Calculations on the reaction RhF6(g) + 3 Al(CH3)3(g) → Rh(s) + 3 Al(CH3)F2(g) + 6 CH3(g) with r2SCAN+rVV10//rev-vdW-DF2 (remark: this method missed its lab check, putting depositions too far uphill) yield an electronic energy change of the reaction, ΔE of -5.84 eV, a thermodynamic driving force as ΔG of reaction at 200 °C, each gas at 1 bar of -9.81 eV, a thermodynamic driving force as ΔG of reaction at 300 °C, each gas at 1 bar of -10.53 eV and a thermodynamic driving force as ΔG of reaction at 400 °C, each gas at 1 bar of -11.23 eV.
Calculations on the reaction Ti(N(CH3)2)4(g) + 2 SiH3CH3(g) → TiSi2(s) + 4 CH3NCH2(g) + 4 H2(g) + 2 CH4(g) with rev-vdW-DF2 (remark: this method missed its lab check, putting depositions too far uphill) yield an electronic energy change of the reaction, ΔE of 4.05 eV, a thermodynamic driving force as ΔG of reaction at 200 °C, each gas at 1 bar of -0.84 eV, a thermodynamic driving force as ΔG of reaction at 300 °C, each gas at 1 bar of -1.73 eV and a thermodynamic driving force as ΔG of reaction at 400 °C, each gas at 1 bar of -2.62 eV.
With r2SCAN+rVV10//rev-vdW-DF2, we obtain for the reaction 3 Ir(acac)3(g) + 5/2 Si2H6(g) → Ir3Si5(s) + 9/2 CH3CHCH2(g) + 9 CH2CO(g) + 9/2 C2H4(g) + 9/2 CO2(g) + 15/2 H2(g) (acac: acetylacetonate) (remark: this method missed its lab check, putting depositions too far uphill) an electronic energy change of the reaction, ΔE of 10.66 eV, a thermodynamic driving force as ΔG of reaction at 200 °C, each gas at 1 bar of -9.40 eV, a thermodynamic driving force as ΔG of reaction at 300 °C, each gas at 1 bar of -13.13 eV and a thermodynamic driving force as ΔG of reaction at 400 °C, each gas at 1 bar of -16.84 eV.
Calculations on the reaction Ru(cod)(CO)3(g) + 2 CH3CH2OH(g) → Ru(s) + 2 CH3CHO(g) + 4 C2H4(g) + 3 CO(g) (cod: 1,5-cyclooctadiene) with rev-vdW-DF2 (remark: this method missed its lab check, putting depositions too far uphill) yield an electronic energy change of the reaction, ΔE of 5.56 eV, a thermodynamic driving force as ΔG of reaction at 200 °C, each gas at 1 bar of 0.20 eV, a thermodynamic driving force as ΔG of reaction at 300 °C, each gas at 1 bar of -0.79 eV and a thermodynamic driving force as ΔG of reaction at 400 °C, each gas at 1 bar of -1.76 eV.
With rev-vdW-DF2, we obtain for the reaction TaBr5(g) + 9 SiH3Cl(g) → TaSi2(s) + 5/2 SiBr2(g) + 9/2 SiCl2(g) + 27/2 H2(g) (remark: this method missed its lab check, putting depositions too far uphill) an electronic energy change of the reaction, ΔE of 7.49 eV, a thermodynamic driving force as ΔG of reaction at 200 °C, each gas at 1 bar of 0.53 eV, a thermodynamic driving force as ΔG of reaction at 300 °C, each gas at 1 bar of -0.76 eV and a thermodynamic driving force as ΔG of reaction at 400 °C, each gas at 1 bar of -2.07 eV.
Calculations on the reaction 2 MoOF4(g) + 3/2 CH3OH(g) → Mo(s) + MoO2F2(g) + 3/2 CO(g) + 6 HF(g) with rev-vdW-DF2 (remark: this method missed its lab check, putting depositions too far uphill) yield an electronic energy change of the reaction, ΔE of 4.45 eV, a thermodynamic driving force as ΔG of reaction at 200 °C, each gas at 1 bar of 0.84 eV, a thermodynamic driving force as ΔG of reaction at 300 °C, each gas at 1 bar of 0.16 eV and a thermodynamic driving force as ΔG of reaction at 400 °C, each gas at 1 bar of -0.53 eV.
With optB88-vdW//rev-vdW-DF2, we obtain for the reaction IrH(CO)4(g) + 9/2 H2O2(g) → Ir(s) + 4 CO2(g) + 5 H2O(g) (remark: this method missed its lab check, putting depositions too far uphill) an electronic energy change of the reaction, ΔE of -15.82 eV, a thermodynamic driving force as ΔG of reaction at 200 °C, each gas at 1 bar of -17.65 eV, a thermodynamic driving force as ΔG of reaction at 300 °C, each gas at 1 bar of -18.04 eV and a thermodynamic driving force as ΔG of reaction at 400 °C, each gas at 1 bar of -18.41 eV.
With rev-vdW-DF2, we obtain for the reaction 2 RuCl4(g) + 7 [Al(CH3)2Cl]2(g) → Ru2Al3(s) + 11 Al(CH3)Cl2(g) + 17 CH3(g) (remark: this method missed its lab check, putting depositions too far uphill) an electronic energy change of the reaction, ΔE of 24.71 eV, a thermodynamic driving force as ΔG of reaction at 200 °C, each gas at 1 bar of 9.15 eV, a thermodynamic driving force as ΔG of reaction at 300 °C, each gas at 1 bar of 6.33 eV and a thermodynamic driving force as ΔG of reaction at 400 °C, each gas at 1 bar of 3.54 eV.
Calculations on the reaction 1/2 [NiCl2]2(g) + 3 SiH3CH3(g) → NiSi2(s) + SiCl2(g) + 3 H2(g) + 3 CH4(g) with rev-vdW-DF2 (remark: this method missed its lab check, putting depositions too far uphill) yield an electronic energy change of the reaction, ΔE of -3.26 eV, a thermodynamic driving force as ΔG of reaction at 200 °C, each gas at 1 bar of -4.86 eV, a thermodynamic driving force as ΔG of reaction at 300 °C, each gas at 1 bar of -5.19 eV and a thermodynamic driving force as ΔG of reaction at 400 °C, each gas at 1 bar of -5.52 eV.
With RPBE//rev-vdW-DF2, we obtain for the reaction Ir(EtCp)(cod)(g) → Ir(s) + 39/4 C(s) + 21/4 CH4(g) (cod: 1,5-cyclooctadiene) (remark: this method missed its lab check, putting depositions too far uphill) an electronic energy change of the reaction, ΔE of -5.19 eV, a thermodynamic driving force as ΔG of reaction at 200 °C, each gas at 1 bar of -8.25 eV, a thermodynamic driving force as ΔG of reaction at 300 °C, each gas at 1 bar of -8.82 eV and a thermodynamic driving force as ΔG of reaction at 400 °C, each gas at 1 bar of -9.37 eV.
Calculations on the reaction 2 RuCp2(g) + 3 SiH4(g) → Ru2Si3(s) + 10 C2H2(g) + 6 H2(g) with rev-vdW-DF2 (remark: this method missed its lab check, putting depositions too far uphill) yield an electronic energy change of the reaction, ΔE of 17.50 eV, a thermodynamic driving force as ΔG of reaction at 200 °C, each gas at 1 bar of 8.32 eV, a thermodynamic driving force as ΔG of reaction at 300 °C, each gas at 1 bar of 6.62 eV and a thermodynamic driving force as ΔG of reaction at 400 °C, each gas at 1 bar of 4.90 eV.
Calculations on the reaction 20/3 Al3Sc(s) + Sc(acac)3(g) → 5 Al4C3(s) + 2 Sc2O3(s) + 11/3 ScH2(s) + 41/6 H2(g) (acac: acetylacetonate) with optB88-vdW//rev-vdW-DF2 (remark: this method missed its lab check, putting depositions too far uphill) yield an electronic energy change of the reaction, ΔE of -23.13 eV, a thermodynamic driving force as ΔG of reaction at 200 °C, each gas at 1 bar of -27.12 eV, a thermodynamic driving force as ΔG of reaction at 300 °C, each gas at 1 bar of -27.42 eV and a thermodynamic driving force as ΔG of reaction at 400 °C, each gas at 1 bar of -27.74 eV.
With optB88-vdW//rev-vdW-DF2, we obtain for the reaction 3 MoBr4(g) + 7 SiHCl3(g) + H2(g) → Mo3Si(s) + 6 SiBr2Cl2(g) + 9 HCl(g) (remark: this method missed its lab check, putting depositions too far uphill) an electronic energy change of the reaction, ΔE of 0.81 eV, a thermodynamic driving force as ΔG of reaction at 200 °C, each gas at 1 bar of -1.32 eV, a thermodynamic driving force as ΔG of reaction at 300 °C, each gas at 1 bar of -1.75 eV and a thermodynamic driving force as ΔG of reaction at 400 °C, each gas at 1 bar of -2.17 eV.
Calculations on the reaction 4 Rh(s) + Si2H6(g) → 2 Rh2Si(s) + 3 H2(g) with rev-vdW-DF2 (remark: not checked against measurements) yield an electronic energy change of the reaction, ΔE of -4.72 eV, a thermodynamic driving force as ΔG of reaction at 200 °C, each gas at 1 bar of -5.75 eV, a thermodynamic driving force as ΔG of reaction at 300 °C, each gas at 1 bar of -5.93 eV and a thermodynamic driving force as ΔG of reaction at 400 °C, each gas at 1 bar of -6.13 eV.
Calculations on the reaction 4 RuCp2(g) + 26 Al(CH3)2Cl(g) → Ru4Al13(s) + 13 Al(CH3)Cl2(g) + 20 C2H2(g) + 39 CH3(g) with optB88-vdW//rev-vdW-DF2 (remark: this method missed its lab check, putting depositions too far uphill) yield an electronic energy change of the reaction, ΔE of 104.41 eV, a thermodynamic driving force as ΔG of reaction at 200 °C, each gas at 1 bar of 70.43 eV, a thermodynamic driving force as ΔG of reaction at 300 °C, each gas at 1 bar of 64.40 eV and a thermodynamic driving force as ΔG of reaction at 400 °C, each gas at 1 bar of 58.38 eV.
Calculations on the reaction Co(iPr-amd)2(g) + 2 SiH2Cl2(g) → CoSi2(s) + 2 CH3CCH(g) + 4 CH3CN(g) + C2H4(g) + 5 H2(g) + 4 HCl(g) (iPr-amd: N,N'-diisopropylacetamidinate) with optB88-vdW//rev-vdW-DF2 (remark: this method missed its lab check, putting depositions too far uphill) yield an electronic energy change of the reaction, ΔE of 11.99 eV, a thermodynamic driving force as ΔG of reaction at 200 °C, each gas at 1 bar of 1.09 eV, a thermodynamic driving force as ΔG of reaction at 300 °C, each gas at 1 bar of -0.82 eV and a thermodynamic driving force as ΔG of reaction at 400 °C, each gas at 1 bar of -2.73 eV.